Simulation summary

Within hybrid DFT (HSE06), silicon-site boron paired with silicon-site aluminum (B_{Si}–Al_{Si}) in beta-Si3N4 (charge-state-specific ground-state geometry) (remark: the pair may not be bound; not checked against measurements) is found to have a minimum principal component of the elastic dipole tensor, charge state -2, Fermi level at the valence band maximum (positive for expansion) of -5.7 eV, an intermediate principal value of the elastic dipole tensor (positive = expansive) for charge state -2, Fermi level at the VBM of -2.4 eV and a maximum eigenvalue of the elastic dipole tensor Pij for q = -2 and EF = E_VBM (positive = expansive) of -1.3 eV.
An interstitial tantalum atom (Ta_{i}) in zinc blende GaAs in #216 (charge +1, spin 1, about C3v symmetry, nucleus: Ga with 4 As at 2.38 to 2.55 Å and 1 Ta at 2.69 Å, 2.69 Å from the atom with the most spin, mean of 3 alike) was studied in DD-PBE0 on HSE06 geometries (remark: the isotropic part lacks core polarization), where its A_iso(⁶⁹Ga) equals -14.0 MHz and its Ga-69 dipolar hyperfine constant A_dip (A∥ = A_iso + 2A_dip) equals 3.87 MHz.
O vacancy with added H near the amorphous SiO2/amorphous InGaZnO4 interface (3.1 angstroms inside the InGaZnO4 (amorphous) from interface 2) was studied in DFT (r2SCAN) (remark: one site in one model; a lower structure may be missing; the passivant doesn't stay bonded at the defect; an unsure charge correction; its depth differs with its charge; not checked against measurements), where its Eb(H) at EF = EV of a-InGaZnO4 (vs. free H atom, Eb > 0 means bound) equals 4.39 eV and its binding energy of H relative to a free H atom (positive if bound), Fermi level at midgap of amorphous InGaZnO4 equals 3.64 eV.
Within r2SCAN with HSE06 band edges, gallium-site manganese (Mn_{Ga}) in ordered Ga0.75Al0.25P in #215 (ordered alloy) (remark: this method missed its lab check on levels) is found to have a zero-phonon transition energy for electron capture by the q = 0 defect of 1.62 eV, a dFC (electron capture, initial charge state 0) of 0.24 eV, an average vibrational quantum for electron capture by a centre of charge 0 of 34 meV, a lower-bound estimate of the Huang–Rhys parameter S for electron trapping in charge state 0 of 7.0, a classical energy barrier to non-radiative electron capture by the defect in charge state 0 of 1.98 eV and a PL FWHM (300 K, electron capture, initial charge 0) of 0.28 eV.
Within hybrid DFT (HSE06), an interstitial hydrogen atom paired with hafnium-site lanthanum (H_{i}–La_{Hf}) in monoclinic HfO2 in #14 (charge-state-specific ground-state geometry) (remark: not checked against measurements) is found to have a relaxation volume in charge state +1 with the Fermi level at the valence band maximum of 14.2 Å^3 and a relaxation volume for q = +1, EF at the CBM of 14.2 Å^3.
Within PBE0-D3(BJ)//ωB97X-D3(BJ), the gas-phase protolysis W(NH2)2Cl4 + NH3 → W(NH2)3Cl3 + HCl (remark: the same calculation in ωB97M-V missed its lab check on activation energies) is found to have a singlet TS enthalpy at 298 K with respect to the isolated reactants (step 1 of 2) of 14.1 kJ/mol.
Within DFT (r2SCAN), w-BeO:Mg with Mg at 25% of cation sites (fully relaxed, one Be36Mg12O48 SQS, lowest unconstrained polarization switching pathway found for 48 f.u.) (remark: not checked against measurements) is found to have a switching barrier Eb of 40.1 meV per formula unit.
the [Cu(C6H5O)(H2O)5]⁺ + e⁻ ⇌ [Cu(C6H5O)(H2O)] + 4 H2O couple in water (ligand, in any protonation state: phenolate) was studied in PBE0-D3(BJ)/SMD//B3LYP-D4 with no outer waters and a literature proton hydration energy (remark: the same calculation in ωB97M-V/SMD missed its lab check; the method's mean absolute error on like measurements is 0.38 V), where its E⁰ vs. standard hydrogen electrode equals 0.48 V.
An ordered alloy with Al on 1 of 8 Ga sites in GaN in P63mc (wurtzite structure, neutral Ga7AlN8 cell of symmetry P3m1) was studied in DFT (r2SCAN) (remark: good to about 1 Å³), where its solute-induced change in volume ΔV per atom of aluminum, referenced to the pure matrix equals -2.1 Å^3.
the gas-phase addition reaction between Nb((CH3)3CN)(N(CH3)2)3 and BH3 that gives NbH(BH2NC(CH3)3)(N(CH3)2)3 was studied in ωB97X-D3(BJ), where its q_Hirshfeld(Nb) in the first reactant equals 0.78 e, its r(B-H) for the reacting bond of reactant 2 equals 1.20 Å, its MBO(B–H) for the reacting bond in the second reactant equals 0.98 and its q(B) (Hirshfeld, second reactant) equals 0.18 e.
The band of the O-H stretch of hydrogen-bonded OH bonded to Si (one mode per cell) at the reacting site before the step O-Ru(C5H5)* + H2O + H2O → O-Ru(OH)* + CpH + H2O (earlier: RuCp2 binds at O-H and loses Cp as CpH) on hydroxylated α-cristobalite SiO2(101) (single silanols, 4.9 OH/nm²) (simulation cell of 1.6 nm²) was studied in r2SCAN+rVV10 (remark: such values missed their lab check in r2SCAN+rVV10; rough for a hydrogen-bonded group), where its anharmonic vibrational frequency in the Morse approximation equals 3307 1/cm.
An interstitial titanium atom (Ti_{i}) in wurtzite AlN in #186 (defect conc. 1E20/cm3, q = +2, 2 unpaired e⁻, excl. free-carrier scattering) was studied in PBEsol (partly with r2SCAN force constants) + T-matrix and Boltzmann transport (remark: the same calculation in r2SCAN missed its lab check on dopants that give free carriers; the defect's scattering is probably a little low; leaves out scattering by the defect's spin or reorientation), where its lattice thermal conductivity perpendicular to the c axis at 300 K equals 141 W/m·K and its lattice thermal conductivity along the c axis at 300 K equals 117 W/m·K.
Ni migration by the interstitial mechanism in Cu2O in Pn-3m (path: the lowest for long-range travel, charge +1) was studied in DFT-PBEsol (remark: not checked against measurements), where its migration barrier Em equals 0.73 eV.
An In atom (bonded to 5 O and 1 H; to 6 O without the defect; 2.29 Å from the defect) at an O vacancy holding two H (charge +2; as one H on metal and a hydroxyl; the missing O was bonded to 2 In and 2 Ga; nearest metals Ga at 1.7 Å, In at 2.3 Å, In at 2.4 Å, Ga at 2.6 Å and In at 3.5 Å) in amorphous In-Ga-Zn-O (In:Ga:Zn = 3:2:1) was studied in DFT (r2SCAN) (remark: not checked against measurements; a learned potential made the glass; without the cell's charged background, about 0.2 eV higher per unit of positive charge; with the core hole its sign may differ), where its initial-state contribution to the In 1s binding energy shift from the average over In atoms in the defect-free film equals 0.67 eV and its initial-state In 1s core-level binding energy shift relative to the same atom in the defect-free structure equals 0.55 eV.
Ga_i in Si-rich a-SiN:H with 13 at.% H (q = +1, cell-to-cell mean) was studied in HSE06 on r2SCAN geometries (remark: not checked against measurements; the glass is a bond-switching model), where its migration energy barrier to a distance of 10 Å, referenced to the lowest site equals 1.88 eV.
the sixth transition state in the aqueous cleavage of the Si-N bond of Si(NH2)F2-N(SiH3)2 (a cluster model of silicon nitride) by water (helped by NH3) (3 further explicit waters, etchant at 1 mol/L, associative path; at this point: H transfer) was studied in ωB97M-V/SMD//B3LYP-D4, where its Wiberg bond index (WBI) for the Si-N bond to the departing group equals 0.49, its IAO net charge q(Si) of the central atom equals 1.85 e and its partial charge on the leaving nitrogen from intrinsic atomic orbital analysis equals -1.19 e.